Simulation summary

| compound | space group | functional | states at the Fermi level per eV per atom of its element (Ca 3d) | states at the Fermi level per eV per atom of its element (Pt 5d) | states at the Fermi level per eV per atom of its element (Zn 3d) |
|---|---|---|---|---|---|
| CaPt2Zn5 | Immm | r²SCAN | 0.46 | 0.19 | 0.008 |